Calculations on a free-standing (010) slab of polar orthorhombic (Pca21) HfO2 with 6 cation layers (c as the polar axis, biaxial strain of -1.5%, no adsorbates) with r2SCAN+rVV10 (remark: not checked against measurements; it may have no barrier to the lower form; only metastable) yield a surface energy γ (mean of both faces, relative to the equally strained crystal) of 2.44 J m-2, an energy relative to the unstrained bulk monoclinic (P21/c) phase of 713.4 meV per cation, an E_rel with respect to the lowest minimum located for this film of 153 meV per cation and a magnitude of the vacuum-level offset between the two faces of 0.00 eV.
With HSE06 ΔSCF on r2SCAN geometries, we obtain for an aluminum–sodium defect pair (AlMg–NaMg) in B1 magnesium oxide (charge 0, atom: Na with 6 O at 2.21 to 2.22 Å, part of the defect) (remark: such values missed their lab check, which had only other elements) a Na 1s core-level binding energy shift relative to substitutional Na on the Mg site in charge state -1 of 0.41 eV.
With r2SCAN+rVV10//rev-vdW-DF2, we obtain for (CH3)3CNH2(ads) → CH3C(CH2)(CH3)NH2(ads) + H(ads) on Me-amd-precovered (2.5 nm⁻²) Rh(111) (1.57 nm² cell, Me-amd: N,N'-dimethylacetamidinate) (remark: the same calculation in rev-vdW-DF2 missed its lab check on clean surfaces' barriers; the slab's lower magnetic state isn't used; the clean surface's cell may differ in width) a difference in gas-referenced transition-state energy between the covered and clean surfaces (covered − clean) of 0.40 eV.
With DFT-PBEsol, we obtain for the band of the Mo-O stretch of O bonded to Mo and Si (one mode per cell) at the reacting site after the step MoO2Cl2 → MoO2Cl* + Cl* on clean Si(100)-p(2×2) with buckled dimers (supercell cross-section 1.2 nm²) (remark: the product may have lower forms) a mean bond distance of the stretching bonds of 1.903 angstrom.
Calculations on [Rh(NH3)4(H2O)2]3+ in water (geometry: octahedral, multiplicity: 1) with ωB97M-V/SMD//B3LYP-D4 with no outer waters yield an IAO charge on Rh of 1.24 e, an IAO group charge q(NH₃), mean per ammine ligand of 0.34 e, an average IAO charge per water ligand of 0.20 e and a maximum hydrogen IAO charge of 0.447 e.
Calculations on N_O with added F near the a-SiO2/a-InGaZnO4 interface (depth in a-InGaZnO4 = 6.5 Å, relative to interface 1) with hybrid DFT (HSE06) (remark: one site in one model; one charge is only metastable; includes a wider rearrangement of the stack; an unsure charge correction; this method missed its lab check) yield an ε(+5/+4) − E_VBM, a-InGaZnO4 of -1.30 eV.
With DFT-PBEsol, we obtain for Ni_1 on Zn(0001) (remark: the same calculation in r2SCAN+rVV10 missed its lab check on metal adatoms; the adatom is partly embedded, or the surface buckles under it) an energy change on adsorbing an isolated atom on the surface (negative if bound) of -3.420 eV.
With a collision-limit estimate on r2SCAN-D4//PBE0-D3(BJ), we obtain for the gas-phase reaction LaCp2(NEt2) → LaCp2 + NEt2 (remark: not checked against measurements) a log₁₀ of the upper-bound high-pressure-limit rate coefficient in s⁻¹ at 200 °C of -14.7, a log₁₀ of the upper-bound high-pressure-limit rate coefficient in s⁻¹ at 300 °C of -8.5 and a log₁₀ of the upper-bound high-pressure-limit rate coefficient in s⁻¹ at 400 °C of -4.2.
Calculations on the aqueous cleavage of the Si-N bond of Si(NH2)2(OH)-N(SiH3)2 (a cluster model of silicon nitride) by water (helped by NH3) (3 further explicit waters, etchant at 1 mol/L, associative path) with ωB97M-V/SMD//B3LYP-D4 (remark: this method missed its lab check; the change with temperature is unreliable; probably overstates the barrier, as another protonated group would leave first; ωB97M-V's Si-N barriers are far below those from measured etch rates) yield a ΔG‡(80 °C, largest rise from reactants or any earlier minimum, incl. off-path) of 88.6 kJ/mol and a log10 k (Eyring, per bond, k in s⁻¹, 80 °C, 1 M etchant) of -0.2.
Calculations on the bromine interstitial (Br_i) in IrSi (iridium monosilicide) [Pnma] (kick-out configuration with Br on the Si site, in equilibrium with 1 bar Br2, provided no compound precipitates) with RPBE on rescaled r2SCAN geometries (remark: not checked against measurements; the lowest interstitial has a host atom off its site, which may take a high barrier to reach; the small cell strains the interstitial, raising its energy) yield a log₁₀ ceq (dissolved Br atoms per host atom, T = 100 °C) of -82.8, a log₁₀ ceq (dissolved Br atoms per host atom, T = 400 °C) of -47.9 and a log₁₀ ceq (dissolved Br atoms per host atom, T = 800 °C) of -31.6.
Calculations on an O atom (bonded to 4 In at 2.09 to 2.18 Å) in a-In-Zn-O (cation ratio In:Zn = 5:1) (defect-free, melt-quenched sample 3) with r2SCAN with semicore states (remark: such values missed their lab check; a learned potential made the glass) yield a ¹⁷O NMR quadrupolar coupling parameter C_Q of 2.03 MHz.
With r2SCAN molecular dynamics, we obtain for one impact of a neutral 15 eV Ar atom on single WSe2 sheet (normal incidence (polar angle 0°), impact parameter 0.1 Å to the highest W atom and 1.84 Å and 1.87 Å to two top-layer Se atoms, slab temperature 0 K, depths below the host's topmost atom, negative above) (remark: one trajectory, not a mean) a total kinetic energy of the slab atoms after 1.3 fs of 0.00 eV, a total kinetic energy of the slab atoms after 8.9 fs of 0.00 eV, a total kinetic energy of the slab atoms after 16.7 fs of 0.00 eV, a total kinetic energy of the slab atoms after 24.9 fs of 0.09 eV, a total kinetic energy of the slab atoms after 35.9 fs of 1.35 eV and a total kinetic energy of the slab atoms after 38.7 fs of 2.02 eV.
With r2SCAN on r2SCAN+rVV10 geometries, we obtain for a surface Al atom (bonded to 4 O; 3.0 Å below the adsorbate-free surface's top heavy atom) beside reacted Mo(NtBu)2(NMe2)2 (turned into C12H31MoN4 (with H from the slab, on O)) on amorphous Al2O3 with 7.2 OH per nm² (coverage 0.45 per nm²) (remark: one small patch, and a learned potential made the glass; the surface is metastable, as it has a lower form; other products may be lower) a net Bader charge of the aluminum atom in the ground state of 2.48 e and an Al Bader charge (core-hole state, incl. hole charge) of 2.93 e.
With r2SCAN+rVV10, we obtain for HBr adsorbed on fluorinated wurtzite ZnO(0001), with 5.6 bridging F per nm² (coverage 0.92 per nm², reacted: split into Br (on Zn) and H (on O), 1 Br-H bond opened) (remark: the slab has an unscreened polarization field) an adsorption energy contribution from nonlocal vdW correlation of -0.20 eV.
With RPBE + transition-state theory with r2SCAN vibrations, we obtain for the Si adatom on WSi2(103) (C11b, Si/W termination) (bulk-terminated surface) (remark: the same calculation in r2SCAN missed its lab check on pure metals' adatoms; this ideal face wouldn't be stable in equilibrium) a base-10 logarithm of the defect diffusion coefficient (cm²/s) across [010] at 300 °C of -8.9.
With r2SCAN on HSE06 geometries, we obtain for a vacancy of O next to a vacancy of O in InGaZnO4 [P2/m] (Ga and Zn ordered in rows, charge +1, spin 1/2, on the O site with 3 In and 1 Zn at a mean 2.12 Å and the O site with 3 In and 1 Zn at a mean 2.12 Å, about C2h symmetry, nucleus: O with 1 Zn at 1.98 Å and 3 In at 2.15 to 2.17 Å, 3.91 Å from the atom with the most spin, mean of 4 alike) (remark: this charge is never the stable one; the sign means little, as η is near 1) a ¹⁷O quadrupolar coupling constant CQ of 1.03 MHz.